Computed values

water-induced Si–Si bond scission in the Si(OH)3-SiH3 cluster model of silicon in aqueous solution, model with 4 extra explicit waters, reacting associatively in pure water | LC-ωPBE-D3(BJ)/SMD//B3LYP-D4 (remark: this method missed its lab check; the change with temperature is unreliable) | log10 of the Eyring rate per bond in s⁻¹ (80 °C, in pure water) -4.4 | log10 of the Eyring rate per bond in s⁻¹ (160 °C, in pure water) -3.0